DFT results

Crystal & Case & Functional & Remark & E$_a$(D) of the defect (q = +2, 100–400 °C) [eV] \\
\hline
an O vacancy in amorphous InGaZnO4 of low density (5.53 g/cm³) & mean over samples & r2SCAN + transition-state theory & a learned potential made the glass; not checked against measurements & 1.38 \\